First-principles data

- Pb4Sn3S6Se [Cm], +2% uniaxial strain along [010], other dimensions held: DFT (PBEsol) energy difference ΔE with respect to the unstrained lattice 2.711 meV per atom, applied uniaxial stress (σ > 0 for tension) 1.883 GPa
- PuPd2Si2 [I4/mmm], +1.6% biaxial strain in the (110) plane: PET-OMat-S (machine-learned potential) energy difference ΔE with respect to the unstrained lattice 5.610 meV per atom, mean in-plane stress (negative in compression) 3.275 GPa
- AgCo4 [I4/m], -3% biaxial strain parallel to (001): EAM (force field) energy difference ΔE with respect to the unstrained lattice 7.951 meV per atom, mean in-plane stress (negative in compression) -3.799 GPa
- BiAlB2O6 [C2], under +3.38% shear between [100] and [010]: DFT (PBEsol) energy difference ΔE with respect to the unstrained lattice 1.582 meV per atom, shear component of the stress tensor 1.057 GPa